Computed values

Hf₂N₂Se in P6₃/mmc by LDA → average volume per atom 14 Å³ per atom
Li2Hg2PSb in R3m, -1.5% uniaxial strain along [1-100] by LDA → average volume per atom 21 Å³ per atom
CsKTl₂Pb₂ in P4mm by LDA (remark: without LO-TO splitting) → highest Γ-point phonon frequency 102 cm^-1
W3Te4 in P63/m, +3% uniaxial strain along [1-100] by PBEsol (remark: without LO-TO splitting) → highest Γ-point phonon frequency 207 cm^-1
Mg₄LaCd in P4/mmm by AM05 → ΔHf -0.1 eV per atom
SrGeF₆ (strontium hexafluorogermanate) in Fm3̄m by HSE06 → ΔHf -3.2 eV per atom
Ti₃C₂N in P3̄m1, on the lattice of Zr3C2N by r²SCAN+SOC → density of electronic states g(E) within roughly 0.2 eV on either side of the Fermi level 0.296 states/eV per atom
Co₂Al₃ in I4/mmm by PET-OMat-S (machine-learned potential) → shear modulus (VRH average) 67.76 GPa, Young's modulus E in the Hill approximation 175.8 GPa, elastic stiffness constant C11 187.3 GPa, elastic stiffness constant C12 148.5 GPa, elastic stiffness constant C13 110.4 GPa, elastic stiffness constant C33 191.3 GPa
PtPd₃ in P6̄m2 by WC → density of electronic states g(E) within roughly 0.2 eV on either side of the Fermi level 2.055 states/eV per atom, mean Fermi speed 2.531 10⁵ m/s, relative total energy (Pm3̄m phase taken as zero) 25.55 meV per atom
MgFePt₂ in P4/mmm, -0.5% biaxial strain in the (001) plane by PBEsol (remark: without LO-TO splitting) → highest Γ-point phonon frequency 307 cm^-1
EuAgSeF in P4/nmm by BEEF-vdW → density of electronic states g(E) within roughly 0.2 eV on either side of the Fermi level 2.895 states/eV per atom, spin polarization near the Fermi level 99.17 %, highest spin moment of any atom 6.646 μB
ordered Cs₀.₂₅Rb₀.₇₅I₂ in Cm by r²SCAN (remark: doubtful) → mh* (harmonic average over directions) 0.441 m0
Sr₄NBiO in I4mm by MACE-MPA-0+D3(BJ) (machine-learned potential) (remark: without LO-TO splitting) → highest Γ-point phonon frequency 367 cm^-1
BaLa in P-3m1, on the lattice of BaSr by PBEsol (remark: doubtful) → mean Fermi speed 1.747 10⁵ m/s
Ca₃SSe₂ in P3̄m1 by PBEsol → average volume per atom 24 Å³ per atom
Hg₃Zn₅S₇Se in P3m1 by PBEsol → average volume per atom 22 Å³ per atom
KBiF₄ in I4₁/amd by HSE12s → lowest optical phonon frequency at Γ (imaginary shown as negative) -121.1 cm^-1
D022-Mn3Ga in I4/mmm, +2% uniaxial strain along [001] by optB88-vdW → net magnetization 0.5 μB per atom; vs lab value: unstrained Mn3Ga (D022, I4/mmm): saturation moment per atom 0.26 μB
Mg2Ir2P in P4/mbm by HSEsol → average volume per atom 16 Å³ per atom
SnGeO2 in P4/nmm by HISS → calculated bandgap energy 1.5 eV
Ga2Al2As3P in Cmm2 by PET-OMAD-S (machine-learned potential) → elastic Debye temperature θD 352.0 K
ordered YAs₀.₂₅Sb₀.₇₅ in Cmmm by r²SCAN → length of lattice vector a 8.666 Å, lattice constant b 12.23 Å, unit cell dimension c 4.314 Å, density ρ 5.778 g/cm^3, mean distance to the closest neighbouring atom 3.023 Å, average nearest-neighbor distance around Sb (CN = 6) 3.082 Å
RbRhS2 in R-3m by SevenNet-0 (machine-learned potential) → elastic stiffness constant C44 24.67 GPa, Hill-averaged Poisson ratio 0.291, speed of sound (longitudinal, polycrystalline) 4.341 km/s, polycrystalline transverse sound velocity 2.355 km/s, elastic Debye temperature θD 279.1 K
SrYPt₂Ga₂ in P3̄m1 by HSE06 → lowest optical phonon frequency at Γ (imaginary shown as negative) 67.79 cm^-1
Co4N in Pm-3m, +2.4% biaxial strain in the (001) plane, other dimensions held by rVV10 → net magnetization 1.3 μB per atom
IrAl3 in Pm-3n by WC → density of electronic states g(E) within roughly 0.2 eV on either side of the Fermi level 0.180 states/eV per atom
AgF (silver(I) fluoride) in P6₃/mmc, -2.4% biaxial strain in the (0001) plane by r²SCAN → lowest optical phonon frequency at Γ (imaginary shown as negative) 61.33 cm^-1
RhIrCu₄ in P4/mmm by PET-OMAD-S (machine-learned potential) → average volume per atom 12 Å³ per atom
NaAu₃TiS₄ in P4̄3m by LAK → ΔHf -0.7 eV per atom
Cd2Pb2SSe3 in P3m1 by LDA → mh* (harmonic average over directions) 0.669 m0
CaCdSe₂ in R3̄m by GLLB-SC (remark: doubtful) → mh* (harmonic average over directions) 0.527 m0
Rb3NaAuICl2 in Pm by HSE06 → lowest optical phonon frequency at Γ (imaginary shown as negative) 26.31 cm^-1